## HfO2 (Pca21), Y on Hf's site next to a vacancy of O, charge +2, spin 1/2, on the O site with 3 Hf at a mean 2.10 Å, about C1 symmetry, nucleus: O with 3 Hf at 2.11 to 2.17 Å and 1 Y at 2.82 Å, 2.63 Å from the atom with the most spin
PBEsol on HSE06 geometries results
remark: the electron may be partly the host's own
isotropic hyperfine interaction with the oxygen-17 nucleus: -6.19 MHz
anisotropic part b of the ¹⁷O hyperfine interaction (A∥ = a_iso + 2b): -7.43 MHz
¹⁷O nuclear quadrupole coupling e²Qq/h: -1.58 MHz
∫(ρ↑ − ρ↓) dV over the atom's Voronoi cell: 0.046 electrons

## alpha-alumina, Ca-Mg pair (Ca_Al–Mg_Al), charge -1, spin 1/2, about C1 symmetry, nucleus: O with 3 Al at 1.85 to 1.97 Å and 1 Mg at 2.21 Å, 2.16 Å from the atom with the most spin
DD-PBE0 on HSE06 geometries results
isotropic hyperfine interaction with the oxygen-17 nucleus: -70.9 MHz
anisotropic part b of the ¹⁷O hyperfine interaction (A∥ = a_iso + 2b): -72.4 MHz
¹⁷O nuclear quadrupole coupling e²Qq/h: -7.01 MHz
∫(ρ↑ − ρ↓) dV over the atom's Voronoi cell: 0.435 electrons